(001) CsGaS2-mC16 surface in #15, film thickness 13.8 Å by PBEsol+D3 → E_vac − E_VBM 4.98 eV
NbMoS3Se in #156, point defect Te_S (site 2 of 3), site fraction 1/12 by GFN1-xTB (tight binding) → average DOS within approximately ±0.4 eV of the Fermi level 0.559 states/eV per atom
NiCdZnSn in #156 by SevenNet-l3i5 (machine-learned potential) → enthalpy of formation -0.07 eV atom⁻¹
Ge2Si in #156, neutral point defect V_Ge (site 7 of 8), 48-atom host supercell by PBEsol → calculated E_LUMO − E_HOMO 0.000 eV
Ga4TeSe3 in #8, freestanding sheet, 2L by r2SCAN+D3(BJ) → CBM depth below vacuum 3.70 eV
GaAlO3 in #155, point defect N_O (site 2 of 2), 4.17% N doping by PBE → net magnetic moment of the simulation cell (spin only) 1 μ_B, largest local spin magnetic moment μ_spin 0.544 μ_B
(110) CsCl-type TiCo surface, film thickness 4.2 Å by vdW-DF → calculated VBM–CBM gap 0.00 eV; vs lab value: bulk TiCo (Pm-3m): band gap 0 eV (a metal, no gap)
(11-20) GeSb2Se4 surface in #166, film thickness 9.7 Å by r2SCAN (remark: doubtful: it includes the strain energy of another functional's geometry) → γ_surf -0.15 J m⁻²